First-principles data

the Σ5 (210)[001] symmetric tilt grain boundary in bcc W
functional: PBEsol
remark: the same calculation in r2SCAN missed its lab check
grain boundary energy: 2.702 J/m²

4H-SiC (P6_3mc, #186), N–vacancy complex (N_C–Vac_C), 4H polytype, charge 0, spin 1/2, on the hexagonal site of C and the quasi-cubic site of C, about Cs symmetry, nucleus: Si with 2 C at 2.01 Å and 3 Si at 2.37 to 2.63 Å, 2.63 Å from the atom with the most spin
functional: PBEsol on HSE06 geometries
remark: the isotropic part lacks core polarization
isotropic ²⁹Si hyperfine coupling a: 34.7 MHz
axial ²⁹Si hyperfine coupling b (A∥ = a + 2b): -7.25 MHz

amorphous In-Ga-Zn-O (In:Ga:Zn = 1:3:2), Zn atom (neighbours O at 1.90, 2.09, 2.11 and 2.43 Å; H at 1.67 Å; nearest metal In at 2.94 Å; 1.67 Å from the defect) at an O vacancy holding one H (charge -1; as H on metal; the missing O was bonded to 1 In and 2 Ga; nearest metals Ga at 1.5 Å, Ga at 1.7 Å, In at 2.7 Å, Zn at 3.1 Å and In at 3.5 Å)
functional: LAK ΔSCF on r2SCAN geometries
remark: not checked against measurements; a learned potential made the glass; metals trap two of the electrons, and in HSE06 such forms are almost never as stable as charge +1; without the cell's charged background, about 0.2 eV higher per unit of positive charge
core-level Zn 2p binding-energy shift (relative to its element's mean in the defect-free film): 0.06 eV

bare C54-TiSi2(001) slab, reaction [C4H7O]* + Hf(NMe2)4 → NMe2* + [C4H7O]Hf(NMe2)3* (Hf(NMe2)4 = tetrakis(dimethylamido)hafnium) at a full inhibitor layer of butanal (bound by butanal → C4H7O* + H*; 3.8 per nm²), slab cell with a surface area of 1.57 nm²
functional: rev-vdW-DF2//r2SCAN+rVV10
remark: not checked against measurements; from a constrained structure, not a true saddle; the slab has a lower form
transition-state energy (relative to the separated reactants): 0.86 eV
activation barrier (from the adsorbed state): 1.75 eV

HfF4 adsorbed on hydroxylated α-Al2O3(0001), with 15.3 bridging OH per nm², coverage 0.73 per nm², intact
functional: r2SCAN+rVV10
deformation energy of the surface: 1.07 eV
deformation energy of the adsorbate: 1.68 eV
interaction energy of the deformed adsorbate and surface: -5.25 eV
nonlocal dispersion term of the adsorption energy: -0.38 eV
zero-point energy change on adsorption: 0.04 eV
highest harmonic wavenumber of the adsorbate: 645 cm-1

C2H4(ads) on Ir(211)
functional: detailed balance with unit sticking on r2SCAN+rVV10//rev-vdW-DF2
remark: the same calculation in rev-vdW-DF2 missed its lab check on binding energies
log10 of the desorption rate constant in s⁻¹ (200 °C): -7.0
log10 of the desorption rate constant in s⁻¹ (300 °C): -2.9
log10 of the desorption rate constant in s⁻¹ (400 °C): -0.1

K in place of Li at the 180° domain wall on (11-20) in R3c LiNbO3, the Y wall, charge 0, defect at (0.25, 0.25, 0.25) of the non-polar parent's rhombohedral cell, one defect per 82 Å² of wall
functional: r2SCAN on r2SCAN+rVV10 geometries
remark: not checked against measurements
binding energy to the wall (positive if they attract): 0.110 eV
size of its energy difference between the two domains: 0.001 eV

the gas-phase reaction Si(NMe2)3(OtBu) → Si(NMe2)2(OtBu) + NMe2
functional: PBE0-D3(BJ)
remark: not checked against measurements
bond dissociation enthalpy at 298 K: 393.2 kJ/mol
reaction entropy at 298 K and 1 bar: 214 J/(mol K)